DFT results

[r2SCAN on HSE06 geometries] beta-Si3N4 (P63/m), interstitial O, charge +1, spin 1/2, about C1 symmetry, nucleus: Si with 4 N at 1.69 to 1.80 Å, 1.8 Å from the atom with the most spin, the higher in isotropic coupling's size of 2 such (remark: the isotropic part lacks core polarization): isotropic ²⁹Si hyperfine coupling a = 19.7 MHz, axial ²⁹Si hyperfine coupling b (A∥ = a + 2b) = -0.29 MHz
[r2SCAN on HSE06 geometries] 4H-SiC, Mg substituting for Si, 4H polytype, charge 0, spin 1, on the quasi-cubic site of Si, about Cs symmetry, nucleus: Si with 4 C at 1.85 to 1.89 Å, 1.85 Å from the atom with the most spin, mean of 2 alike (remark: the isotropic part lacks core polarization): isotropic ²⁹Si hyperfine coupling a = 12.9 MHz, axial ²⁹Si hyperfine coupling b (A∥ = a + 2b) = -0.39 MHz
[HSE] Si, Cd in an interstitial position, charge +1, spin 1/2, about Td symmetry, nucleus: Si with 4 Si at 2.35 to 2.36 Å, 4.55 Å from the atom with the most spin, mean of 12 alike (remark: this charge is never the stable one; probably depends on the cell's size; the isotropic part lacks core polarization): isotropic ²⁹Si hyperfine coupling a = -2.06 MHz, axial ²⁹Si hyperfine coupling b (A∥ = a + 2b) = -0.83 MHz
[HSE] quartz (SiO2) (P3_221), complex of C substituting for Si and the O self-interstitial, charge +1, spin 1/2, about C1 symmetry, nucleus: Si with 4 O at 1.61 to 1.62 Å, 2.97 Å from the atom with the most spin (remark: the isotropic part lacks core polarization): isotropic ²⁹Si hyperfine coupling a = 0.33 MHz, axial ²⁹Si hyperfine coupling b (A∥ = a + 2b) = -0.49 MHz
[DD-PBE0 on HSE06 geometries] zinc blende SiGe, germanium–silicon divacancy, an ordered alloy, charge -1, spin 1/2, about C1 symmetry, nucleus: Si with 3 Ge at 2.47 to 2.61 Å and 2 Si at 2.78 to 2.82 Å, 4.41 Å from the atom with the most spin (remark: the ground state is unsure; sensitive to the k-mesh; rough, as it's sensitive to the k-mesh; the isotropic part lacks core polarization): isotropic ²⁹Si hyperfine coupling a = -116 MHz, axial ²⁹Si hyperfine coupling b (A∥ = a + 2b) = 1.73 MHz
[PBEsol on HSE06 geometries] Si2N2O (Cmc21), Zn on Si's site, charge -1, spin 1/2, about C1 symmetry, nucleus: Si with 1 O at 1.62 Å and 3 N at 1.71 to 1.73 Å, 1.73 Å from the atom with the most spin, the lower in isotropic coupling's size of 2 such (remark: the isotropic part lacks core polarization): isotropic ²⁹Si hyperfine coupling a = 19.2 MHz, axial ²⁹Si hyperfine coupling b (A∥ = a + 2b) = 0.36 MHz